Calculated properties

r2SCAN meta-GGA gives La2GeSi3 (Fmmm, #69) a nearest-neighbour spacing d(Si–Si) of 2.36 angstrom, a distance between the nearest germanium and silicon atoms of 2.47 angstrom and a distance between the nearest lanthanum and silicon atoms of 3.19 angstrom. r2SCAN+rVV10 predicts that C12H15NO6 (P21, #4) has a distance between the nearest hydrogen and oxygen atoms of 1.01 angstrom, a distance between the nearest hydrogen and nitrogen atoms of 1.02 angstrom, a distance between the nearest carbon and hydrogen atoms of 1.08 angstrom, a distance between the nearest carbon and oxygen atoms of 1.21 angstrom and a nearest-neighbour spacing d(O–O) of 1.45 angstrom. r2SCAN meta-GGA gives Ti2Au6Zn (C2/m, #12) a distance between the nearest gold and zinc atoms of 2.73 angstrom and a distance between the nearest titanium and gold atoms of 2.76 angstrom. r2SCAN meta-GGA gives Ba3Pd2Ag (R-3c, #167) a distance between the nearest palladium and silver atoms of 2.73 angstrom and a distance between the nearest barium and palladium atoms of 3.24 angstrom. r2SCAN+rVV10 gives C24H16N8O12 (P-1, #2) a distance between the nearest carbon and hydrogen atoms of 1.08 angstrom, a distance between the nearest hydrogen and oxygen atoms of 1.11 angstrom, a distance between the nearest oxygen and nitrogen atoms of 1.22 angstrom, a distance between the nearest carbon and oxygen atoms of 1.23 angstrom, a nearest-neighbour spacing d(N–N) of 1.25 angstrom and a distance between the nearest carbon and nitrogen atoms of 1.34 angstrom. r2SCAN meta-GGA gives La2Mg3Ni2In (Cm, #8) a distance between the nearest lanthanum and nickel atoms of 2.58 angstrom, a distance between the nearest magnesium and nickel atoms of 2.72 angstrom and a distance between the nearest nickel and indium atoms of 2.73 angstrom. r2SCAN meta-GGA predicts that La2ZnS4 (P21/m, #11) has a distance between the nearest zinc and sulfur atoms of 2.29 angstrom and a distance between the nearest lanthanum and sulfur atoms of 2.83 angstrom. r2SCAN meta-GGA predicts that Ti4InBiN2 (P-6m2) has a distance between the nearest titanium and nitrogen atoms of 2.11 angstrom, a distance between the nearest titanium and bismuth atoms of 2.97 angstrom and a distance between the nearest titanium and indium atoms of 3.02 angstrom.